Calculated properties

formula & symmetry & system & functional & remark & result \\
\hline
Ir$_{5}$CuAl$_{4}$(110) slab & P4/mmm, #123 & 6.3 Å thick film & r2SCAN & - & work function Φ 5.09 eV \\
ScNbGe & P4/nmm & - & r2SCAN & - & N(E) within ~0.2 eV of E$_{F}$ 0.957 states/eV per atom \\
Rb2TeBr6 & I4/m & - & r2SCAN & - & a 7.601 Å; c-axis lattice parameter 11.12 Å \\
VTaO4 & P2/c & neutral O interstitial, 24-atom cell, from the pure elements & r2SCAN & - & formation energy E$_{f}$ 1.13 eV \\
CdAs2 & I4122 & Nb substituting for Cd, 1 in 8 & AM05 & doubtful: the moment doesn't fit the electron count, so bands are partly filled on this k-mesh & computed ε(lowest unoccupied) − ε(highest occupied) 0.000 eV \\
Ta$_{4}$V$_{3}$ & P6/mmm, #191 & neutral Ta vacancy (14-fold site), calculated in a cell of 28 atoms & PBEsol & - & N(E) within ~0.4 eV of E$_{F}$ 1.099 states/eV per atom \\
rock-salt NbC & Fm-3m & - & AM05 & - & N(E) within ~0.4 eV of E$_{F}$ 0.386 states/eV per atom \\
LaTaO4 & Cmc21 & Te substituting for Ta, 25% Te & r2SCAN & - & total magnetic moment per cell 1 μB; maximum local spin moment 0.182 μB \\
MgYScAl(110) slab & F$\bar{4}$3m, #216 & 5.0 Å thick film & vdW-DF3-opt2 & doubtful: it includes the strain energy of another functional's geometry & specific surface energy 1.27 J/m² \\
SrCa$_{3}$Pd$_{4}$P$_{4}$ & Pmm2, #25 & - & r2SCAN & - & E$_{f}$ -1.12 eV atom⁻¹ \\
CaZnGe & P$\bar{6}$2m, #189 & - & r2SCAN & - & a 6.955 Å; c-axis lattice parameter 4.371 Å; mass per unit volume 4.844 g/cm^3; average nearest-neighbor distance ⟨d$_{NN}$⟩ 2.768 Å; smallest interatomic separation 2.647 Å \\
Mg$_{2}$NbAs$_{3}$ & Cmc2$_{1}$, #36 & - & PET-MAD-S 1.6+D3(BJ) (machine-learned potential) & - & bulk modulus 63 GPa \\
Rh$_{8}$Pd & I4/mmm, #139 & neutral Rh vacancy (next to 1 Pd and 11 Rh), calculated in a cell of 27 atoms & HISS & - & N(E) within ~0.4 eV of E$_{F}$ 0.838 states/eV per atom \\
SrVZnF$_{6}$ & P312, #149 & - & r2SCAN & - & maximum local spin moment 2.430 μB \\
Sc$_{3}$Au$_{2}$Al$_{2}$Zn$_{2}$ & Cm, #8 & - & LDA (VWN) & - & N(E) within ~0.4 eV of E$_{F}$ 0.640 states/eV per atom \\
CoPt$_{2}$(100) slab & I4/mmm, #139 & 4.0 Å thick film & EAM (force field) & - & specific surface energy 2.73 J/m² \\
Ba$_{4}$SrTa$_{4}$O$_{15}$ & P$\bar{3}$m1, #164 & - & PBEsol & - & E$_{f}$ -3.14 eV atom⁻¹ \\
Mg6ZnAl & C2/m & Li substituting for Zn, 1 in 4 & optB88-vdW & - & N(E) within ~0.4 eV of E$_{F}$ 0.386 states/eV per atom \\
MnAlSi & I4mm, #107 & - & rVV10 & - & shear modulus (VRH average) 136.9 GPa; Hill-averaged Young's modulus 323.6 GPa; single-crystal elastic constant C11 306.7 GPa; single-crystal elastic constant C12 102.7 GPa; single-crystal elastic constant C13 106.6 GPa \\
BaCaCdAs$_{2}$ & Cmc2$_{1}$, #36 & La substitutional on Ba, 1 out of 6 & HSE06 & doubtful & substitution energy E$_{sub}$ 0.59 eV \\
MgTaNi$_{2}$ & P4/mmm, #123 & Ti substitutional on Ta, 1 out of 8 & r2SCAN & - & N(E) within ~0.4 eV of E$_{F}$ 0.616 states/eV per atom \\
NbSn$_{3}$S$_{8}$ & P3m1, #156 & Sb substitutional on S (site 3 of 8), 1 out of 24 & LDA & - & N(E) within ~0.4 eV of E$_{F}$ 0.306 states/eV per atom \\
WMo$_{6}$(101) slab & I4/mmm, #139 & 9.3 Å thick film & r2SCAN & - & work function Φ 3.74 eV \\
MgCd$_{2}$Ga & Cmcm, #63 & - & PET-OMat-S (machine-learned potential) & - & mean atomic volume 21.3 A^3/atom \\
RuFeP4 & P2/m & - & PBEsol & - & shear modulus (VRH average) 154.2 GPa; Hill-averaged Young's modulus 368.9 GPa; ν$_{VRH}$ 0.196; aggregate compressional wave velocity V$_{P}$ 8.362 km/s; speed of sound (shear waves, polycrystal) 5.143 km/s \\
YZnAsO & R-3m & (11-20) surface, 3.9 Å film & HISS & - & ionization potential (IP) 5.26 eV \\
KScRu$_{2}$O$_{6}$ & Imm2, #44 & Bi substitutional on Ru, 1 out of 6 & MACE-MPA-0 (machine-learned potential) & - & substitution energy E$_{sub}$ -0.20 eV \\
SnGeO4 & C2/m & neutral Ge interstitial, 36-atom cell & SG4 & - & computed width of the largest electronic gap close to E$_{F}$ 1.691 eV; computed ε(lowest unoccupied) − ε(highest occupied) 1.691 eV \\
CsCaMnCl$_{6}$(100) slab & C2, #5 & 13.8 Å thick film & PBEsol & - & specific surface energy 0.15 J/m² \\
ZrCuSn & P31m, #157 & neutral Sn-on-Zr antisite, 27-atom cell, chemical potentials of the pure elements & PET-MAD-S 1.6 (machine-learned potential) & - & formation energy E$_{f}$ 1.87 eV \\
VIr$_{3}$(10$\bar{1}$0) slab & P6$_{3}$/mmc, #194 & 9.4 Å thick film & r²SCAN+SOC & - & specific surface energy 3.04 J/m² \\
AgPt3AlGa & Pmc21 & - & SevenNet-l3i5 (machine-learned potential) & - & bulk modulus 167 GPa \\